gas-phase reaction W(NEtMe)6 → WH(NEtMe)5 + MeN=CHMe by PBE0-D3(BJ) (remark: not checked against measurements) => activation enthalpy at 298 K (one step) 241.4 kJ/mol, activation entropy at 298 K and 1 bar (one step) -11 J/(mol K)
Si, Ge–Zn defect pair (Ge<sub>Si</sub>–Zn<sub>Si</sub>), charge +1, spin 3/2, about C3v symmetry, nucleus: Si with 4 Si at 2.36 Å, 6.01 Å from the atom with the most spin, mean of 3 alike by DD-PBE0 on HSE06 geometries (remark: the ground state is unsure; probably depends on the cell's size; sensitive to the k-mesh; the isotropic part lacks core polarization) => isotropic ²⁹Si hyperfine coupling a -2.60 MHz, axial ²⁹Si hyperfine coupling b (A∥ = a + 2b) -1.48 MHz
H/O/TiN(111) with a full O layer on the next-layer N sites and an H:O ratio of 1:3, H sitting on O, pentakis(dimethylamido)tantalum adsorbed, 0.93 nm² cell by r2SCAN+rVV10 => shortest distance from the molecule's N to the surface's H 1.96 Å, net Bader charge of the adsorbed molecule 0.07 e
isolated slab with 5 metal-atom layers built from bulk ferroelectric Pca21 ZrO<sub>2</sub> in the (111) orientation, polar axis c, with 2 × (OH⁻ added on the positive face and H⁺ added on the negative face) per 46 Å² cell by r2SCAN+rVV10 (remark: not checked against measurements) => mean bond length of O bound to 3 cations (at the polarization's positive face) 2.17 Å, mean Bader charge of O bound to 3 cations (at the polarization's positive face) -1.34 e, mean bond length of O bound to 4 cations (at the polarization's positive face) 2.19 Å, mean Bader charge of O bound to 4 cations (at the polarization's positive face) -1.34 e, mean bond length of OH bound to 2 cations (at the polarization's positive face) 2.23 Å, mean Bader charge of OH bound to 2 cations (at the polarization's positive face) -0.72 e
product complex of the gas-phase reaction Si(CH3)3(N(CH3)2) + B(OH)(OSiH3)2 → Si(CH3)3(OB(OSiH3)2) + HN(CH3)2, singlet; second reactant: a molecular model of boron's hydroxyl; surface modeled: silica by ωB97X-D3(BJ) => H-N distance (bond that the reaction forms) 1.02 Å, H-N Mayer bond order (bond that the reaction forms) 0.92
the aqueous cleavage of the Al-N bond of [Al(OH)3-NH2]⁻ (a cluster model of AlN in an alkali) by acid hydrolysis with H3O⁺, 3 further explicit waters, etchant at 1 mol/L, hydrolysis by B3LYP-D4/C-PCM (remark: this method missed its lab check; the metal has fewer neighbors than in many solids, so may react far more easily than its film; the metal may hold too few waters; ωB97M-V's barriers on metals are below measured ones) => Gibbs energy rise at 25 °C (between the two points that set ωB97M-V's barrier) 25.3 kJ/mol
Cu3Al (space group Pmmn), 0.2 at.% excess Cu, with the a axis shorter than b by RPBE + dilute-defect thermodynamics (remark: the same calculation in r2SCAN missed its lab check on diffusion in compounds; a lower path may exist) => effective activation energy at 300 °C of diffusion by the Al antisite-vacancy pair, formation plus migration (along c) 2.22 eV, effective activation energy at 300 °C of diffusion by the Cu antisite-vacancy pair, formation plus migration (along c) 1.89 eV, effective activation energy at 300 °C of diffusion by the divacancy, formation plus migration (along c) 2.77 eV
gas-phase NH<sub>3</sub> activation by Co(CO)<sub>3</sub> through oxidative addition to yield CoH(NH<sub>2</sub>)(CO)<sub>3</sub> by r2SCAN-D4//ωB97X-D3(BJ) (remark: the same calculation in ωB97M-V missed its lab check on activation energies) => activation enthalpy at 298 K (from separated reactants, doublet path) 58.1 kJ/mol
bare W(110) surface, pentakis(dimethylamido)tantalum adsorbed on a full inhibitor layer of acetic acid (bound by AcOH → C2H3O2* + ½ H2; 7.4 per nm²), 1.48 nm² cell by rev-vdW-DF2//r2SCAN+rVV10 (remark: not checked against measurements) => molecular adsorption energy (negative if bound) -0.54 eV
gas-phase reaction HfCpCl3 + Si(OH)(NH2)3 → Hf(OSi(NH2)3)CpCl2 + HCl, second reactant: a molecular model of a silanol on nitride; surface modeled: silicon nitride by ωB97X-D3(BJ) => reaction entropy at 298 K and 1 bar -48.6 J/(mol K), zero-point contribution to the reaction enthalpy -10.0 kJ/mol
reaction SiOC(CH3)(CHC(CH3)(O))* → acac* + Si* on Co/Si-terminated CoSi(100), acac: acetylacetonate by rev-vdW-DF2 => O-Si distance in the transition state (breaking bond) 2.44 Å, magnitude of the transition state's imaginary frequency (rigid slab) 83 cm-1, net Bader charge on the adsorbate in the transition state -0.71 e, zero-point correction to the forward barrier -0.01 eV
the gas-phase dissociation Hhfac⁺ → CF3CCHC(O)CF3 + OH⁺, parent molecule: hexafluoroacetylacetone (enol) by ωB97M-V//ωB97X-D3(BJ) (remark: not checked against measurements) => dissociation energy at 0 K 8.02 eV
sinoite (Si<sub>2</sub>N<sub>2</sub>O), oxygen divacancy (V<sub>O</sub>–V<sub>O</sub>), charge -1, spin 1/2, about Cs symmetry, nucleus: N with 3 Si at 1.72 to 1.76 Å, 1.76 Å from the atom with the most spin, mean of 2 alike by r2SCAN on HSE06 geometries (remark: in a test radical the isotropic part was over 25% off the all-electron value) => isotropic ¹⁴N hyperfine coupling a 15.2 MHz, axial ¹⁴N hyperfine coupling b (A∥ = a + 2b) 0.89 MHz
amorphous In-Ga-Zn oxide (In:Ga:Zn = 1:4:1), Ga atom (bonded to 5 O; 3.81 Å from the defect) at interstitial H (charge +1; as a hydroxyl; nearest metals Ga at 2.3 Å, Zn at 2.5 Å, Ga at 2.5 Å, Ga at 2.5 Å and Zn at 2.8 Å) by HSE06 on r2SCAN geometries (remark: such values missed their lab check; a learned potential made the glass) => quadrupole coupling C_Q of ⁷¹Ga 9.5 MHz
gas-phase dissociative ionization e⁻ + GaEt2 → GaEt⁺ + C2H5 + 2 e⁻ by PBE0-D3(BJ)//ωB97X-D3(BJ) (remark: not checked against measurements) => thermochemical threshold energy at 0 K 8.53 eV
the gas-phase silylation Rh(C2H4)2(acac) + Si2H6 → Rh(C2H4)2(SiH3) + SiH3OC(CH3)(CHC(CH3)(O)), acac: acetylacetonate by PBE0-D3(BJ)//ωB97X-D3(BJ) (remark: not checked against measurements; a far lower saddle may exist) => transition-state enthalpy at 298 K (relative to the separated reactants, singlet path, step 1 of 2) 49.4 kJ/mol
a-SiBCN containing 8 at.% H (Si<sub>28</sub>B<sub>24</sub>N<sub>54</sub>C<sub>8</sub>H<sub>10</sub> cell), reaction Si-C + H2 → Si-H + H-C of one molecule with one Si-C bond, at one 1.9 Å bond picked as typical, with the attacked Si bonded to 3 N and 1 C, and the leaving C to 2 B and 2 Si at angles of 99°, 107° and 119° to the bond by r2SCAN+rVV10 (remark: barely checked against measurements; the glass is a bond-switching model; other bonds change too; this glass's gap and easiest reactions may be those of defects; probably about 0.2 eV too low, to judge by coupled cluster on molecules) => transition-state energy (relative to the free gas and the empty glass) 3.38 eV, activation barrier (from the molecule's lowest state beside the bond) 3.57 eV
Pt2Si (space group I4/mmm), (213) surface, outer planes as cut: Pt/Pt/Si/Pt at depths of 0.0/0.7/1.0/1.3 Å, axes: 4.0 × 4.0 × 6.0 Å by RPBE//rev-vdW-DF2 (remark: not checked against measurements) => work function 4.69 eV; vs measured: Pt2Si (I4/mmm): work function = 5.6 eV (approximate mid-value of reported values)
step Mo(CH<sub>2</sub>CHCH<sub>2</sub>)* + H* ⟶ CH<sub>3</sub>CHCH<sub>2</sub>* + Mo* on the Mo(111) slab by RPBE//rev-vdW-DF2 (remark: this method puts whole depositions too far uphill) => reaction energy (each species adsorbed separately) 0.67 eV
α-cristobalite SiO2(101) with 4.9 single silanols per nm², surface Si atom (bonded to 3 O, and to O of the adsorbate; 1.9 Å below the adsorbate-free surface's top heavy atom) beside reacted butanal (turned into C4H9O2 (with OH from the slab, on Si)), coverage 0.61 per nm² by r2SCAN ΔSCF on r2SCAN+rVV10 geometries (remark: its lab check passed, but had no case like this; other products may be lower) => core-level Si 2p3/2 binding energy (from the vacuum level of the adsorbate-free surface, calibrated to one measured line) 108.43 eV, core-level Si 2p3/2 binding-energy shift (relative to the substrate's own line) -0.22 eV, initial-state part of the Si 2p3/2 shift (relative to the substrate's own line) -0.15 eV, final-state (screening) part of the Si 2p3/2 shift (relative to the substrate's own line) -0.07 eV
amorphous HfO2 between W(110) electrodes with 6.2 more O per nm², model's only W atom bonded to nine W, one Hf and one O in the electrode in a stack by PBEsol on r2SCAN geometries (remark: atoms' shifts narrowly missed their lab check; one small model of the interface; the stack has a lower, rebuilt form) => initial-state W 4f binding-energy shift (relative to the mean line inside the electrode) -0.02 eV
the gas-phase dissociative ionization e⁻ + RuI(CO) → Ru(CO) + I⁺ + 2 e⁻ by B2GP-PLYP-D3(BJ)//ωB97X-D3(BJ) (remark: not checked against measurements; includes a large, rough spin-orbit shift; a ground state's spin is unsure) => thermochemical threshold energy at 0 K 12.66 eV
clean Si0.75Ge0.25(001)-2×1, strained to the lattice of Si (−1.0%), reaction AsH3(g) → AsH2* + H* (dissociative adsorption) at the two atoms of one dimer (bare Si and bare Si), 2.36 nm² cell by rev-vdW-DF2//r2SCAN+rVV10 (remark: not checked against measurements; one random arrangement of the alloy) => adsorption energy before reaction (negative if bound) -0.83 eV, reaction energy (from the separated reactants to the product) -2.20 eV
fluorinated MgO(111), with 13.1 bridging F per nm², Al atom (bonded to 3 Cl, and to F of the surface) of intact adsorbed AlCl3, coverage 1.09 per nm² by r2SCAN on r2SCAN+rVV10 geometries => Bader charge of Al (ground state) 2.40 e, Bader charge of Al (with the core hole, counting its charge) 2.61 e, adsorbate's gain of Bader electrons with the core hole (which overstates the charge transfer) 0.10
InP (space group F-43m) doped with 6.1×10²⁰ cm⁻³ Bi occupying 3.12% of the P sublattice, periodic array of neutral dopants, at the undoped r2SCAN+rVV10 lattice, no spin-orbit coupling by TASK on r2SCAN geometries (remark: not checked against measurements) => band velocity relative to the undoped band's (corrected for the array's band folding, conduction band, at the level that one electron per dopant would reach) 1.01, spectral weight kept by the unfolded band (conduction band, at the level that one electron per dopant would reach) 97 %, share of the band on Bi (conduction band, at the level that one electron per dopant would reach) 1.0 %, share of the band on the replaced atom before doping (conduction band, at the level that one electron per dopant would reach) 1.4 %
amorphous indium gallium zinc oxide with an atomic ratio of In:Ga:Zn = 2:1:3, Ga atom (bonded to 4 O; 3.68 Å from the defect) at interstitial H (charge -1; as a hydroxyl; nearest metals Zn at 2.4 Å, Zn at 2.6 Å, In at 2.7 Å, In at 2.7 Å and Zn at 2.8 Å) by r²SCAN (remark: not checked against measurements; a learned potential made the glass; it may ionize in a larger cell; metals trap two of the electrons, and in HSE06 such forms are almost never as stable as charge +1; includes a lasting rearrangement of the glass; without the cell's charged background, about 0.2 eV higher per unit of positive charge; with the core hole its sign may differ) => initial-state Ga 1s binding-energy shift (relative to its element's mean in the defect-free film) 0.04 eV, initial-state Ga 1s binding-energy shift (relative to the same atom without the defect) -0.09 eV
the first transition state in the aqueous cleavage of the Al-O bond of Al(OH)F(H2O)-OAl(OH)2(H2O) (a cluster model of Al2O3) by HCl, 3 further explicit waters, etchant at 1 mol/L, its parts already together, a path on which the metal first binds the new group; at this point: Al-Cl forms by B3LYP-D4/C-PCM => Al-O distance (bond to the leaving group) 1.831 Å, magnitude of the imaginary frequency 45 cm-1, Al-Cl distance (forming bond) 3.370 Å, angle between the forming bond and the bond to the leaving group 61 degrees
thermal ALD of IrSi on Si-terminated IrSi(011) (axes b < a < c) from Ir(Me-amd)(CO)2, then SiHCl3, then H2, doses: 10 Pa for 2 s then 100 Pa for 10 s then 100 Pa for 10 s, with 5 s purges, Me-amd: N,N'-dimethylacetamidinate by a mean-field microkinetic model on rev-vdW-DF2 (worse than guessing on published processes) (remark: this model missed its lab check; growth from the precursor alone may be false; the precursor already loosens a ligand as it lands; the model has no sink for the precursor's carbon, so any that stays limits growth; unlimited, CVD-like growth from an endless supply of gas, off the film's composition, with solid C favoured) => net Ir growth per cycle (300 °C) 120 atoms/nm², net Si growth per cycle (300 °C) 1.5 atoms/nm², net Ir growth per cycle (400 °C) 3200 atoms/nm², net Si growth per cycle (400 °C) 1.9 atoms/nm²
As dangling bond (back-bonded to two Ga and one In) with added H near the Al<sub>2</sub>O<sub>3</sub>/In<sub>0.5</sub>Ga<sub>0.5</sub>As(110) interface, 0.6 Å into the In0.5Ga0.5As from interface 1, the upper (110) face of In0.5Ga0.5As against Al2O3 by HSE06 (remark: one site in one model; the defect moves or rebonds away from this site; a lower structure may be missing; not checked against measurements) => passivation reaction energy (negative if exothermic) exchanging atoms with H2 molecules (Fermi level at mid-gap of In0.5Ga0.5As) 0.38 eV
CH<sub>2</sub>CCHC* on Ni/Si-terminated NiSi(111) by r2SCAN+rVV10//rev-vdW-DF2 (remark: the same calculation in rev-vdW-DF2 missed its lab check) => formation energy (against CH4(g) and H2(g)) 4.91 eV
adlayer of dmap on Ni-terminated δ-Ni2Si(100) (axes b < a < c), 1.05 nm² cell, dmap: 1-dimethylamino-2-propoxide by rev-vdW-DF2 => work function (1.0 per nm²) 3.67 eV, mean Bader charge per adsorbate (1.0 per nm²) -0.69 e, work function (1.9 per nm²) 2.93 eV, mean Bader charge per adsorbate (1.9 per nm²) -0.71 e, work function (2.9 per nm²) 2.91 eV, mean Bader charge per adsorbate (2.9 per nm²) -0.75 e
rutile cell of 8 TiO<sub>2</sub> formula units in which hafnium replaces 1 of the titanium atoms, (110) film at +2% biaxial strain, space group Cm, the ideal rutile cell's axes a ≤ b by PBEsol (remark: the same calculation in r2SCAN+rVV10 missed its lab check; functionals disagree on whether it's polar; for one orientation of the dopants; the cell is polar, so this may be a frozen ferroelectric's response; r2SCAN+rVV10 missed a lab check of how strain shifts anatase's soft mode; undoped rutile TiO2 comes out much too soft) => soft-mode frequency along a 53 cm-1, soft-mode frequency along b 53 cm-1, soft-mode frequency along c 53 cm-1, soft-mode share of the ionic permittivity along a 0.31, soft-mode share of the ionic permittivity along b 0.31, soft-mode share of the ionic permittivity along c 0.25